| Compound | Space group | System | Method | Remark | Electron effective mass [mₑ] |
|---|---|---|---|---|---|
| gallium scandium nitride Ga5ScN6 | C2/m | - | PBEsol | - | 0.38 |
| Ba1 O8 P2 Se1 | C2/m | - | optB88-vdW | doubtful | 1.06 |
| In2AlGa3As4Sb2 | P1 | - | r²SCAN | - | 0.04 |
| Ag1 In1 O8 Se2 | C2/m | - | PBEsol | - | 0.40 |
| cesium chromium telluride CsCrTe2 | R-3m | - | r2SCAN+rVV10 | - | 0.31 |
| Li2 Mn1 O6 Te1 | C2 | - | OFR2 | doubtful | 1.13 |
| MgAsP | Pna21 | - | HSE06 | - | 0.47 |
| As1 B4 P3 | P-43m | - | MGGAC | - | 0.31 |
| hafnium zirconium tin sulfide Hf2ZrSnS8 | C2/m | nanosheet, 2 layers thick | LDA | - | 0.35 |
| C7 Ge2 Hf1 Si4 | Cm | - | r²SCAN | - | 0.43 |
| Br1 Co1 Te1 | C2/m | - | r²SCAN | doubtful | 0.60 |
| ordered Cs0.5K0.5HBr2 | I422 | - | PBEsol | - | 0.35 |
| LiAgCuPS4 | Aem2 | - | r²SCAN | doubtful | 1.14 |
| ordered Cu2Mo0.5W0.5Se4 | I-4m2 | - | r2SCAN+rVV10 | - | 1.00 |
| Ca4 Ge1 Se5 | I4 | - | PBEsol | doubtful | 0.41 |
| francium thallium chloride FrTl2Cl3 | I4/mmm | - | r²SCAN | - | 0.56 |
| SrZnO2 | P3121 | - | r²SCAN | - | 0.38 |
| ordered FrBr0.4I0.6 | C2/m | - | r2SCAN+D3(BJ)-ATM | - | 0.33 |
| iridium aluminum fluoride IrAlF6 | R-3 | - | r2SCAN+rVV10 | - | 4.07 |
| Cs2SnBrCl3I2 | Fmm2 | - | PBEsol | - | 0.35 |
| O5 Si2 Zn1 | Cmcm | - | r²SCAN | - | 0.41 |
| Cs2ZrCl4Br2 | C2/m | - | HSE06 | doubtful | 2.32 |
| magnesium beryllium mercury sulfide MgBeHg6S8 | F-43m | - | HSE06 | - | 0.14 |
| ordered Mg0.5Cd0.5S0.25Te0.75 | Cm | - | PBEsol | - | 0.14 |
| ordered ZnTe0.25Se0.75 | I4mm | - | r2SCAN+rVV10+SOC | - | 0.32 |
| ordered ZnAl1.5Ga0.5Se2S2 | P222 | - | MS1 | - | 0.27 |
| CsPbBiCl6 | P312 | - | optPBE-vdW | - | 0.81 |
| barium indium telluride BaIn2Te4 | P4/nbm | - | PBEsol | doubtful | 0.24 |
| YScCSe | R3m | - | r²SCAN | - | 0.32 |
| ordered MoSe1.5Te0.5 | C2/m | - | optB88-vdW | - | 0.70 |
| Ag1 In1 P2 Se6 | P-31c | nanosheet, layer number N = 1 | rVV10 | - | 0.20 |
| magnesium mercury zinc sulfide MgHgZnS3 | Imm2 | - | SCAN | - | 0.18 |